Computed values

GaAlB2N4 (Amm2, No. 38), +1% uniaxial strain along [100]; GW (G0W0@PBE); calculated direct gap E_g,dir 4.541 eV
LiHgO (C2/c), at 2.5 GPa; DFT-HSE06; calculated direct gap E_g,dir 2.047 eV
K4Na4SiGe3As8 (C2, No. 5), -3.6% biaxial strain in the (001) plane; DFT-PBE; calculated direct gap E_g,dir 0.759 eV
RbAlO2 (Fd-3m), +1.6% biaxial strain in the (111) plane, other dimensions held; HSE06@PBE; calculated direct gap E_g,dir 4.872 eV